Relaxed structures from a DFT study of a Ga vacancy near the interface of SiO2 on GaN(1-100)

They can include metastable forms and reference structures, such as a clean host or a free molecule. Learned potentials proposed many of the starting structures, and made any amorphous part.

A periodic cell (Ga79H4N80O70Si35, charge +1), relaxed in r2SCAN:
268
Lattice="12.7344 0 0 0 10.3688 0 -0.7418 0.9081 25.2844" pbc="T T T"
N 10.912 5.369 0.362
N 4.547 4.775 0.64
Ga 1.406 8.014 0.587
N 10.826 9.739 0.617
N 1.471 10.002 0.608
N 7.746 4.519 0.666
N 1.373 4.624 0.723
Ga 7.728 2.594 0.821
Ga 4.574 2.828 0.809
Ga 7.655 7.932 0.797
Ga 4.533 7.993 0.826
N 4.622 9.952 0.828
Ga 1.296 2.662 0.904
N 7.673 9.896 0.928
Ga 10.9 7.702 0.983
Ga 12.517 0.156 1.476
Ga 9.341 5.316 1.53
Ga 12.503 5.401 1.455
Ga 2.949 5.409 1.612
N 12.627 7.361 1.643
Ga 9.338 0.103 1.691
Ga 3.003 0.219 1.72
N 3.001 2.157 1.721
Ga 6.16 5.34 1.656
N 6.095 7.281 1.748
N 2.894 7.36 1.675
O 9.235 2 1.823
N 6.139 2.153 1.798
N 9.221 7.273 1.761
Ga 6.138 0.215 1.854
Ga 12.562 2.744 3.335
N 12.501 4.718 3.312
N 9.35 4.696 3.388
N 2.973 4.754 3.447
N 12.523 9.94 3.364
Ga 2.995 2.801 3.533
Ga 9.354 2.764 3.54
N 6.156 4.737 3.492
Ga 2.935 7.963 3.516
Ga 12.557 7.974 3.479
N 2.968 9.917 3.514
N 9.354 9.897 3.521
Ga 6.169 2.792 3.591
Ga 6.135 7.94 3.569
Ga 9.309 7.943 3.563
N 6.147 9.893 3.619
N 10.987 2.136 4.337
Ga 1.349 5.368 4.344
Ga 10.946 5.355 4.33
Ga 1.362 0.208 4.38
Ga 10.962 0.183 4.381
N 1.37 2.158 4.383
Ga 4.551 5.389 4.413
Ga 7.768 5.365 4.391
N 1.358 7.323 4.438
N 10.958 7.316 4.391
Ga 4.543 0.194 4.477
Ga 7.766 0.184 4.464
N 4.565 2.147 4.46
N 7.775 2.137 4.462
N 4.521 7.332 4.45
N 7.734 7.309 4.47
Ga 1.364 2.796 6.225
Ga 10.953 2.79 6.21
N 1.361 4.748 6.189
N 4.561 4.75 6.243
N 7.763 4.741 6.23
N 10.938 4.742 6.18
Ga 10.958 7.964 6.248
N 1.367 9.93 6.211
N 10.952 9.922 6.213
Ga 4.564 2.798 6.282
Ga 7.765 2.791 6.285
Ga 1.374 7.975 6.274
Ga 4.538 7.974 6.292
Ga 7.745 7.966 6.299
N 4.546 9.924 6.285
N 7.759 9.918 6.281
N 2.953 2.157 7.143
N 12.517 2.152 7.141
Ga 2.951 5.392 7.144
Ga 12.516 5.388 7.146
N 6.167 2.155 7.174
N 9.372 2.155 7.162
Ga 6.165 5.388 7.161
Ga 9.359 5.381 7.152
N -0.201 7.339 7.208
N 2.949 7.343 7.218
N 6.137 7.337 7.189
N 9.367 7.333 7.162
Ga -0.207 10.566 7.159
Ga 2.947 10.572 7.171
Ga 6.151 10.568 7.176
Ga 9.365 10.567 7.159
Ga -0.227 2.805 8.977
Ga 2.96 2.806 8.971
Ga 6.166 2.81 9.003
Ga 9.348 2.803 9.014
N -0.22 4.76 8.983
N 2.952 4.762 8.971
N 6.169 4.762 8.996
N 9.354 4.753 8.989
Ga 6.138 7.985 9.027
Ga 9.373 7.985 8.996
N -0.205 9.934 8.985
N 2.955 9.94 8.994
N 6.145 9.934 8.992
N 9.354 9.941 8.985
Ga -0.179 7.986 9.065
Ga 2.954 7.995 9.074
N 1.365 2.151 9.855
N 4.564 2.158 9.867
N 7.747 2.185 9.948
N 10.934 2.173 9.934
Ga 1.37 5.428 9.911
Ga 4.554 5.414 9.881
Ga 7.77 5.379 9.936
Ga 10.932 5.386 9.946
N 7.766 7.331 9.865
Ga 1.377 10.556 9.937
Ga 4.549 10.568 9.916
Ga 7.74 10.598 9.878
Ga 10.946 10.583 9.908
N 10.954 7.339 9.95
N 4.547 7.364 9.993
N 1.398 7.372 10.083
Ga 1.372 2.852 11.636
Ga 7.776 8.018 11.65
Ga 4.547 2.828 11.667
N 1.362 4.815 11.719
N 4.555 4.785 11.682
N 4.531 9.941 11.734
N 10.948 9.935 11.718
N 7.723 9.962 11.674
Ga 7.714 2.815 11.816
Ga 10.937 2.83 11.774
N 7.786 4.757 11.795
N 10.909 4.777 11.793
Ga 10.962 7.988 11.772
N 1.385 9.914 11.755
Ga 4.575 8.007 11.858
Ga 1.415 7.996 12.022
N 2.944 2.21 12.517
N -0.172 2.131 12.607
N 9.337 2.13 12.642
Ga 6.145 5.367 12.649
N 6.254 7.321 12.617
N 9.327 7.412 12.646
Ga 9.328 10.566 12.594
N 6.088 2.128 12.721
Ga -0.215 5.357 12.749
Ga 2.982 5.399 12.673
Ga -0.203 10.535 12.683
Ga 6.136 10.534 12.668
Ga 2.957 10.599 12.72
Ga 9.347 5.434 12.791
N -0.239 7.311 12.906
N 3.104 7.362 13.119
H 9.372 2.401 13.627
Si 0.024 2.748 14.239
Si 2.88 2.842 14.165
O -0.183 4.332 14.25
O 2.868 4.431 14.171
O 5.958 4.407 14.177
O 6.111 9.533 14.194
O 9.172 9.761 14.192
H 2.868 10.26 14.194
Si 5.74 2.833 14.322
Si 6.385 7.959 14.264
Si 9.23 8.165 14.259
O -0.231 9.62 14.263
Si 12.161 8.077 14.508
O 9.506 5.072 14.567
O 1.491 2.266 14.771
O 4.263 2.329 14.816
Si 3.642 7.507 14.9
O 7.842 7.585 14.895
O 10.621 7.744 14.944
O 5.215 7.09 14.964
O 11.604 1.954 15.053
O 6.67 2.187 15.438
O 0.206 7.41 15.746
O 3.7 8.949 15.697
O 2.86 6.48 15.864
Si 9.371 4.798 16.143
O 7.89 4.251 16.46
Si 11.376 2.388 16.591
O 10.403 3.647 16.619
Si 7.285 2.811 16.788
O 8.339 1.656 17.097
O 0.08 2.803 17.183
O 9.602 5.985 17.218
Si 3.914 9.224 17.298
Si 0.144 7.648 17.358
O 10.821 1.174 17.505
Si 2.805 6.471 17.494
O 0.481 9.218 17.552
O 2.84 10.38 17.684
O 1.259 6.627 17.954
O 3.618 7.782 17.994
O 5.311 9.671 18.018
O 6.328 3.028 18.054
O 11.498 7.414 18.137
Si 9.377 1.285 18.23
O 3.49 5.174 18.163
Si 1.467 10.072 18.489
Si 10.118 6.7 18.56
Si 0.468 2.597 18.734
O 8.942 10.263 18.841
O 0.787 1.046 19.035
O 1.73 3.49 19.022
O 8.955 7.711 19.04
O 9.414 2.484 19.338
Si 3.154 4.089 19.322
O 4.217 2.894 19.429
Si 5.797 2.625 19.512
Si 5.638 9.916 19.613
O 12.005 3.161 19.654
O 1.841 9.112 19.719
O 6.082 1.082 19.835
Si 8.547 9.056 19.805
O 10.42 5.817 19.909
O 6.946 9.051 20.086
Si 10.662 2.649 20.364
O 4.321 9.648 20.545
O 6.495 3.468 20.718
O 11.002 1.118 20.78
O 3.086 4.751 20.786
Si 2.933 8.845 20.859
O 3.357 7.307 20.951
O 9.486 9.264 21.14
O 8.175 5.457 21.197
Si 9.793 5.327 21.316
O 5.47 5.815 21.296
O 10.238 3.757 21.484
Si 3.861 5.92 21.54
Si 6.726 4.819 21.556
Si 10.79 10.128 21.6
O 12.083 9.139 21.688
O 2.072 9.182 22.192
O 10.33 6.186 22.657
Si 0.572 9.359 22.767
O 3.409 5.774 23.106
O 10.525 10.752 23.082
O 0.321 10.938 23.131
O 6.766 4.616 23.183
O 8.106 10.518 23.839
O 2.625 0.965 23.87
O 8.159 6.728 23.883
O 5.433 11.009 23.89
O 5.573 6.722 24.141
Si 9.753 6.816 24.05
O 0.375 8.475 24.118
N 9.774 3.714 24.239
Si 6.889 5.826 24.24
Si 9.63 10.199 24.24
Si 1.09 1.323 24.3
O 9.938 8.523 24.29
Si 3.984 6.564 24.378
Si 6.897 0.973 24.543
Si 4.057 1.271 24.517
O 0.733 2.869 24.505
N 10.513 2.972 24.548
O 3.433 8.051 24.539
O 7.268 2.518 24.616
O 4.215 2.862 24.567
H 6.854 8.574 24.597
H 0.677 5.719 25.002

A periodic cell (Ga79H4N80O70Si35, charge +1), relaxed in r2SCAN:
268
Lattice="12.7344 0 0 0 10.3688 0 -0.7418 0.9081 25.2844" pbc="T T T"
N 10.895 5.375 0.362
N 4.543 4.776 0.638
Ga 1.405 8.004 0.586
N 10.84 9.759 0.612
N 1.484 9.987 0.607
N 7.741 4.531 0.666
N 1.367 4.618 0.72
Ga 7.728 2.606 0.826
Ga 4.572 2.828 0.807
Ga 7.655 7.945 0.794
Ga 4.532 7.995 0.828
N 4.63 9.953 0.829
Ga 1.299 2.655 0.883
N 7.682 9.91 0.926
Ga 10.901 7.716 0.981
Ga 12.493 5.394 1.447
Ga 12.536 0.172 1.484
Ga 9.334 5.329 1.533
Ga 2.944 5.405 1.61
N 12.624 7.355 1.642
Ga 9.347 0.116 1.688
Ga 3.009 0.217 1.72
N 3 2.156 1.72
Ga 6.155 5.346 1.655
N 6.097 7.286 1.746
N 2.894 7.356 1.677
O 9.242 2.012 1.818
N 6.138 2.159 1.798
N 9.221 7.287 1.76
Ga 6.144 0.22 1.853
Ga 12.56 2.746 3.347
N 12.498 4.716 3.309
N 9.347 4.702 3.388
N 2.971 4.754 3.446
N 12.527 9.939 3.365
Ga 2.993 2.8 3.531
Ga 9.354 2.769 3.539
N 6.154 4.741 3.491
Ga 2.935 7.962 3.516
Ga 12.557 7.973 3.477
N 2.971 9.917 3.514
N 9.357 9.905 3.518
Ga 6.168 2.796 3.591
Ga 6.135 7.944 3.568
Ga 9.309 7.951 3.563
N 6.15 9.897 3.618
N 10.985 2.138 4.339
Ga 1.348 5.368 4.342
Ga 10.944 5.358 4.329
Ga 1.365 0.206 4.382
Ga 10.964 0.184 4.381
N 1.37 2.157 4.383
Ga 4.549 5.391 4.412
Ga 7.766 5.37 4.392
N 1.358 7.322 4.438
N 4.521 7.334 4.45
N 10.957 7.319 4.39
Ga 4.545 0.196 4.476
Ga 7.769 0.188 4.463
N 4.564 2.149 4.46
N 7.775 2.141 4.46
N 7.734 7.313 4.47
Ga 1.364 2.797 6.226
Ga 10.952 2.792 6.211
N 1.36 4.749 6.188
N 7.762 4.744 6.23
N 10.938 4.744 6.18
N 4.561 4.751 6.243
Ga 10.958 7.966 6.247
N 1.368 9.93 6.212
N 10.953 9.923 6.213
Ga 4.563 2.8 6.281
Ga 7.765 2.793 6.284
Ga 1.375 7.975 6.274
Ga 4.538 7.976 6.292
Ga 7.745 7.969 6.299
N 4.547 9.925 6.285
N 7.76 9.921 6.279
N 2.953 2.158 7.143
N 12.517 2.153 7.141
Ga 2.95 5.393 7.143
Ga 12.516 5.389 7.146
N 6.167 2.157 7.173
N 9.371 2.156 7.162
Ga 6.164 5.39 7.161
Ga 9.358 5.383 7.151
N -0.201 7.34 7.208
N 2.949 7.344 7.218
N 6.137 7.338 7.189
N 9.368 7.335 7.162
Ga -0.206 10.567 7.159
Ga 2.948 10.573 7.171
Ga 6.152 10.57 7.175
Ga 9.366 10.569 7.159
Ga -0.227 2.806 8.977
Ga 2.96 2.807 8.971
Ga 6.166 2.811 9.003
Ga 9.348 2.805 9.015
N -0.22 4.761 8.983
N 2.953 4.763 8.97
N 6.169 4.763 8.996
N 9.355 4.754 8.989
Ga 6.138 7.987 9.027
Ga 9.373 7.987 8.996
N -0.205 9.935 8.986
N 2.956 9.941 8.994
N 6.146 9.935 8.992
N 9.355 9.942 8.985
Ga -0.179 7.987 9.065
Ga 2.955 7.996 9.074
N 1.366 2.152 9.855
N 4.564 2.159 9.867
N 7.747 2.187 9.948
N 10.934 2.174 9.934
Ga 1.37 5.429 9.911
Ga 4.554 5.415 9.881
Ga 7.77 5.38 9.936
Ga 10.932 5.387 9.946
N 7.767 7.332 9.865
Ga 1.378 10.557 9.937
Ga 4.55 10.569 9.916
Ga 7.741 10.6 9.878
Ga 10.946 10.584 9.908
N 10.954 7.34 9.951
N 4.547 7.365 9.993
N 1.399 7.373 10.083
Ga 1.372 2.853 11.636
Ga 7.776 8.019 11.65
Ga 4.547 2.829 11.667
N 1.362 4.816 11.719
N 4.555 4.786 11.682
N 4.532 9.942 11.734
N 10.949 9.935 11.718
N 7.723 9.963 11.674
Ga 7.714 2.816 11.817
Ga 10.937 2.831 11.774
N 7.786 4.758 11.795
N 10.909 4.778 11.793
Ga 10.962 7.989 11.772
N 1.385 9.915 11.755
Ga 4.575 8.008 11.859
Ga 1.415 7.997 12.023
N 2.944 2.211 12.517
N -0.171 2.132 12.607
N 9.338 2.131 12.642
Ga 6.145 5.368 12.649
N 6.254 7.321 12.618
N 9.327 7.412 12.646
Ga 9.328 10.566 12.594
N 6.088 2.128 12.722
Ga -0.215 5.357 12.749
Ga 2.983 5.4 12.673
Ga -0.203 10.536 12.683
Ga 6.136 10.534 12.668
Ga 2.957 10.6 12.721
Ga 9.347 5.434 12.791
N -0.239 7.312 12.907
N 3.104 7.363 13.12
H 9.372 2.402 13.627
Si 0.024 2.748 14.24
Si 2.881 2.844 14.165
O -0.184 4.332 14.25
O 2.868 4.432 14.171
O 5.96 4.408 14.178
O 6.111 9.532 14.194
O 9.172 9.761 14.192
H 2.869 10.261 14.194
Si 5.741 2.834 14.323
Si 6.385 7.959 14.265
Si 9.23 8.166 14.259
O -0.232 9.621 14.263
Si 12.161 8.078 14.508
O 9.505 5.073 14.567
O 1.492 2.268 14.771
O 4.263 2.331 14.816
Si 3.642 7.507 14.902
O 7.842 7.585 14.896
O 10.621 7.745 14.945
O 5.216 7.089 14.964
O 11.608 1.951 15.055
O 6.669 2.186 15.44
O 0.206 7.414 15.749
O 3.703 8.95 15.697
O 2.86 6.482 15.868
Si 9.372 4.795 16.143
O 7.891 4.247 16.46
Si 11.379 2.386 16.592
O 10.404 3.643 16.617
Si 7.291 2.804 16.788
O 8.35 1.649 17.085
O 0.081 2.808 17.185
O 9.607 5.98 17.22
Si 3.914 9.227 17.299
Si 0.143 7.654 17.36
O 10.828 1.172 17.508
Si 2.804 6.475 17.498
O 0.476 9.225 17.553
O 2.839 10.383 17.68
O 1.258 6.635 17.957
O 3.618 7.787 17.995
O 5.309 9.676 18.022
O 6.345 3.014 18.062
O 11.496 7.417 18.139
Si 9.38 1.279 18.226
O 3.487 5.179 18.171
Si 1.466 10.079 18.487
Si 10.119 6.699 18.561
Si 0.464 2.603 18.738
O 8.942 10.257 18.836
O 0.79 1.054 19.036
O 1.719 3.505 19.032
O 8.951 7.705 19.037
O 9.408 2.476 19.336
Si 3.155 4.082 19.32
O 4.21 2.878 19.397
Si 5.791 2.618 19.513
Si 5.636 9.91 19.619
O 11.996 3.161 19.656
O 1.838 9.12 19.719
Si 8.547 9.051 19.802
O 6.072 1.077 19.852
O 10.424 5.82 19.914
O 6.947 9.048 20.086
Si 10.655 2.642 20.364
O 4.321 9.626 20.551
O 6.468 3.474 20.721
O 11.001 1.111 20.776
O 3.115 4.72 20.796
O 3.337 7.283 20.92
Si 2.929 8.827 20.852
O 9.49 9.256 21.135
O 8.17 5.454 21.183
Si 9.786 5.322 21.314
O 5.473 5.833 21.305
O 10.226 3.752 21.482
Si 3.86 5.915 21.537
Si 6.721 4.825 21.555
Si 10.797 10.116 21.593
O 12.089 9.124 21.677
O 2.072 9.146 22.192
O 10.312 6.168 22.669
Si 0.573 9.336 22.764
O 3.401 5.784 23.102
O 10.548 10.733 23.077
O 0.335 10.917 23.127
O 6.776 4.627 23.183
O 8.117 10.541 23.836
O 2.644 0.93 23.86
O 8.149 6.744 23.881
O 5.444 11.014 23.889
O 5.564 6.729 24.138
Si 9.742 6.828 24.054
O 0.368 8.458 24.119
N 10.072 2.964 24.203
Si 6.882 5.838 24.24
Si 9.637 10.217 24.237
Si 1.112 1.295 24.296
O 9.932 8.533 24.294
Si 3.976 6.568 24.377
Si 6.905 0.991 24.542
Si 4.065 1.266 24.515
O 0.768 2.842 24.495
N 10.841 3.674 24.517
O 3.426 8.055 24.542
O 7.25 2.542 24.615
O 4.2 2.858 24.563
H 6.851 8.588 24.593
H 0.667 5.715 25

A periodic cell (Ga79H4N80O70Si35, charge +1), relaxed in r2SCAN:
268
Lattice="12.7344 0 0 0 10.3688 0 -0.7418 0.9081 25.2844" pbc="T T T"
N 10.895 5.377 0.363
N 4.543 4.776 0.638
Ga 1.405 8.005 0.586
N 10.839 9.759 0.612
N 1.483 9.988 0.607
N 7.741 4.531 0.666
N 1.367 4.618 0.721
Ga 7.728 2.606 0.826
Ga 4.572 2.828 0.807
Ga 7.655 7.945 0.794
Ga 4.532 7.995 0.828
N 4.63 9.953 0.829
Ga 1.298 2.655 0.884
N 7.682 9.909 0.926
Ga 10.901 7.715 0.982
Ga 12.493 5.395 1.448
Ga 12.535 0.172 1.484
Ga 9.333 5.33 1.534
Ga 2.944 5.406 1.61
N 12.624 7.355 1.642
Ga 9.347 0.116 1.688
Ga 3.009 0.218 1.72
N 2.999 2.156 1.72
Ga 6.155 5.346 1.655
N 6.097 7.286 1.747
N 2.894 7.357 1.677
O 9.241 2.012 1.819
N 6.138 2.159 1.799
N 9.221 7.287 1.76
Ga 6.144 0.22 1.853
Ga 12.56 2.746 3.347
N 12.498 4.717 3.309
N 9.347 4.703 3.388
N 2.971 4.754 3.446
N 12.527 9.939 3.366
Ga 2.993 2.801 3.531
Ga 9.354 2.77 3.539
N 6.154 4.741 3.492
Ga 2.935 7.962 3.516
Ga 12.557 7.974 3.477
N 2.97 9.917 3.514
N 9.357 9.905 3.519
Ga 6.167 2.797 3.591
Ga 6.135 7.944 3.568
Ga 9.308 7.951 3.563
N 6.15 9.897 3.618
N 10.985 2.138 4.339
Ga 1.348 5.368 4.342
Ga 10.944 5.359 4.329
Ga 1.365 0.207 4.382
Ga 10.964 0.184 4.381
N 1.37 2.157 4.383
Ga 4.549 5.391 4.412
Ga 7.765 5.37 4.392
N 1.358 7.322 4.438
N 4.521 7.334 4.45
N 10.957 7.319 4.39
Ga 4.545 0.196 4.476
Ga 7.768 0.189 4.463
N 4.563 2.149 4.46
N 7.775 2.142 4.46
N 7.734 7.314 4.47
Ga 1.364 2.797 6.226
Ga 10.952 2.792 6.212
N 1.36 4.749 6.189
N 7.762 4.744 6.23
N 10.937 4.744 6.18
N 4.56 4.751 6.243
Ga 10.958 7.966 6.248
N 1.368 9.93 6.212
N 10.953 9.924 6.213
Ga 4.563 2.8 6.281
Ga 7.764 2.793 6.284
Ga 1.374 7.975 6.274
Ga 4.538 7.976 6.292
Ga 7.745 7.969 6.299
N 4.547 9.925 6.285
N 7.76 9.921 6.28
N 2.953 2.158 7.143
N 12.516 2.153 7.142
Ga 2.95 5.393 7.143
Ga 12.516 5.389 7.146
N 6.166 2.157 7.173
N 9.371 2.157 7.162
Ga 6.164 5.39 7.161
Ga 9.358 5.383 7.152
N -0.201 7.34 7.208
N 2.949 7.344 7.218
N 6.137 7.339 7.189
N 9.367 7.335 7.162
Ga -0.206 10.567 7.159
Ga 2.948 10.573 7.171
Ga 6.152 10.57 7.175
Ga 9.366 10.569 7.159
Ga -0.227 2.806 8.977
Ga 2.96 2.807 8.972
Ga 6.166 2.812 9.003
Ga 9.348 2.805 9.015
N -0.22 4.761 8.983
N 2.952 4.763 8.971
N 6.169 4.763 8.996
N 9.354 4.754 8.989
Ga 6.138 7.987 9.027
Ga 9.373 7.987 8.996
N -0.205 9.935 8.986
N 2.955 9.941 8.994
N 6.145 9.935 8.992
N 9.354 9.942 8.985
Ga -0.179 7.988 9.066
Ga 2.954 7.996 9.074
N 1.365 2.152 9.855
N 4.564 2.159 9.867
N 7.747 2.187 9.948
N 10.933 2.174 9.934
Ga 1.369 5.429 9.911
Ga 4.553 5.415 9.881
Ga 7.77 5.38 9.936
Ga 10.931 5.387 9.946
N 7.766 7.332 9.865
Ga 1.378 10.557 9.937
Ga 4.55 10.569 9.916
Ga 7.74 10.6 9.878
Ga 10.946 10.584 9.908
N 10.954 7.34 9.951
N 4.547 7.365 9.993
N 1.398 7.373 10.084
Ga 1.372 2.853 11.636
Ga 7.776 8.019 11.65
Ga 4.547 2.829 11.667
N 1.362 4.816 11.72
N 4.555 4.786 11.682
N 4.532 9.942 11.734
N 10.948 9.935 11.718
N 7.723 9.963 11.674
Ga 7.714 2.816 11.817
Ga 10.937 2.831 11.774
N 7.786 4.758 11.795
N 10.909 4.778 11.793
Ga 10.962 7.989 11.772
N 1.385 9.915 11.755
Ga 4.575 8.008 11.859
Ga 1.415 7.997 12.023
N 2.944 2.211 12.518
N -0.171 2.132 12.607
N 9.338 2.131 12.642
Ga 6.145 5.368 12.649
N 6.254 7.322 12.618
N 9.327 7.412 12.646
Ga 9.328 10.567 12.595
N 6.088 2.129 12.722
Ga -0.215 5.357 12.749
Ga 2.982 5.4 12.673
Ga -0.203 10.535 12.683
Ga 6.136 10.535 12.668
Ga 2.957 10.6 12.721
Ga 9.346 5.435 12.791
N -0.239 7.312 12.907
N 3.104 7.363 13.12
H 9.372 2.402 13.627
Si 0.024 2.747 14.239
Si 2.88 2.843 14.165
O -0.185 4.331 14.25
O 2.867 4.432 14.171
O 5.958 4.408 14.177
O 6.111 9.533 14.194
O 9.173 9.761 14.192
H 2.869 10.26 14.194
Si 5.74 2.834 14.323
Si 6.386 7.959 14.265
Si 9.231 8.166 14.259
O -0.231 9.62 14.263
Si 12.161 8.077 14.508
O 9.502 5.073 14.567
O 1.492 2.267 14.771
O 4.263 2.331 14.816
Si 3.643 7.507 14.902
O 7.842 7.586 14.896
O 10.621 7.744 14.945
O 5.216 7.09 14.964
O 11.607 1.949 15.053
O 6.669 2.187 15.44
O 0.206 7.411 15.747
O 3.702 8.949 15.698
O 2.862 6.48 15.868
Si 9.37 4.795 16.143
O 7.889 4.249 16.463
Si 11.376 2.384 16.59
O 10.4 3.64 16.614
Si 7.288 2.806 16.789
O 8.344 1.651 17.09
O 0.077 2.807 17.185
O 9.609 5.979 17.22
Si 3.914 9.226 17.299
Si 0.145 7.651 17.359
O 10.823 1.17 17.505
Si 2.805 6.474 17.498
O 0.481 9.221 17.551
O 2.841 10.383 17.682
O 1.259 6.631 17.956
O 3.618 7.786 17.995
O 5.311 9.673 18.021
O 6.337 3.018 18.061
O 11.498 7.416 18.139
Si 9.378 1.28 18.227
O 3.49 5.178 18.172
Si 1.467 10.076 18.487
Si 10.12 6.699 18.561
Si 0.465 2.6 18.736
O 8.94 10.261 18.841
O 0.787 1.05 19.034
O 1.725 3.497 19.022
O 8.952 7.707 19.034
O 9.412 2.481 19.334
Si 3.154 4.083 19.322
O 4.214 2.884 19.413
Si 5.794 2.619 19.515
Si 5.637 9.91 19.617
O 12.001 3.16 19.659
O 1.839 9.118 19.719
O 6.075 1.077 19.848
Si 8.548 9.051 19.803
O 10.424 5.822 19.915
O 6.947 9.047 20.087
Si 10.657 2.644 20.365
O 4.322 9.631 20.549
O 6.481 3.469 20.722
O 10.999 1.111 20.776
O 3.098 4.727 20.795
O 3.344 7.287 20.925
Si 2.931 8.829 20.854
O 9.491 9.254 21.136
O 8.17 5.457 21.185
Si 9.786 5.324 21.315
O 5.468 5.82 21.303
O 10.228 3.753 21.481
Si 3.857 5.913 21.538
Si 6.724 4.821 21.555
Si 10.798 10.116 21.593
O 12.09 9.126 21.676
O 2.074 9.149 22.192
O 10.313 6.168 22.67
Si 0.574 9.338 22.763
O 3.398 5.782 23.103
O 10.548 10.733 23.077
O 0.335 10.919 23.126
O 6.779 4.625 23.184
O 8.116 10.54 23.836
O 2.644 0.932 23.86
O 8.149 6.745 23.881
O 5.444 11.013 23.89
O 5.564 6.727 24.135
Si 9.742 6.828 24.054
O 0.369 8.459 24.118
N 10.067 2.965 24.196
Si 6.883 5.838 24.24
Si 9.637 10.216 24.237
Si 1.112 1.296 24.296
O 9.933 8.533 24.294
Si 3.976 6.568 24.377
Si 6.905 0.991 24.542
Si 4.065 1.266 24.515
O 0.767 2.844 24.496
N 10.836 3.668 24.528
O 3.427 8.055 24.542
O 7.251 2.541 24.616
O 4.201 2.858 24.564
H 6.85 8.587 24.593
H 0.667 5.715 25
